Q: What does PBE give for Al incorporated on the Si sublattice (Al_Si) (next to 2 Ge and 6 Pt) in ordered PtGe0.5Si0.5 (No. 6) (12.5% Al)?
A: The D(E) averaged from about 0.4 eV below to about 0.4 eV above E_F is 0.254 states/eV per atom.

Q: What does r2SCAN+D3(BJ) give for Cu3Sn (No. 194)?
A: The D(E) averaged from about 0.4 eV below to about 0.4 eV above E_F is 0.253 states/eV per atom.

Q: What does r2SCAN+rVV10 give for a neutral Sn vacancy in half-Heusler MgAuSn (F-43m) (24-atom cell) (remark: doubtful)?
A: The D(E) averaged from about 0.4 eV below to about 0.4 eV above E_F is 0.334 states/eV per atom.

Q: What does rev-vdW-DF2 give for a neutral missing Cl atom (v_Cl) in ZrCl3 (zirconium trichloride) (No. 193) (24-atom cell) (remark: doubtful)?
A: The D(E) averaged from about 0.4 eV below to about 0.4 eV above E_F is 0.735 states/eV per atom.

Q: What does RPBE give for Si8CGe7 (Amm2)?
A: The D(E) averaged from about 0.4 eV below to about 0.4 eV above E_F is 0.071 states/eV per atom.

Task: estimate the r2SCAN result for a neutral missing N atom (v_N) (site 6 of 7) in Hf7ZrCN7 (No. 1) (32-atom cell).
Answer: D(E) averaged from about 0.4 eV below to about 0.4 eV above E_F 0.239 states/eV per atom

Q: What does rev-vdW-DF2 give for TaMoS4 (C2/m) (remark: doubtful)?
A: The D(E) averaged from about 0.4 eV below to about 0.4 eV above E_F is 0.428 states/eV per atom.

Task: estimate the PBEsol result for FeIrCo12 (R-3) (remark: doubtful).
Answer: D(E) averaged from about 0.4 eV below to about 0.4 eV above E_F 1.250 states/eV per atom

Task: estimate the PBE result for O incorporated on the N sublattice (O_N) (site 3 of 3) in ordered Hf0.25Zr0.75N (No. 47) (1 in 16).
Answer: D(E) averaged from about 0.4 eV below to about 0.4 eV above E_F 0.322 states/eV per atom

Q: What does PBEsol give for a neutral missing vanadium atom (Va_V) in Ti2VPt (No. 225) (32-atom cell)?
A: The D(E) averaged from about 0.4 eV below to about 0.4 eV above E_F is 0.961 states/eV per atom, the DOS spin polarization near E_F is -28.60 %, the total magnetization of the cell is 5.171 μ_B and the maximum local spin moment is 0.782 μ_B.

Task: estimate the WC result for a neutral Ni-on-Ti antisite (Ni_Ti) in TiNi5 (No. 216) (24-atom cell).
Answer: D(E) averaged from about 0.4 eV below to about 0.4 eV above E_F 1.275 states/eV per atom

Task: estimate the optB88-vdW result for a neutral missing Hf atom (Va_Hf) in HfTiVN3 (No. 156) (24-atom cell).
Answer: D(E) averaged from about 0.4 eV below to about 0.4 eV above E_F 0.410 states/eV per atom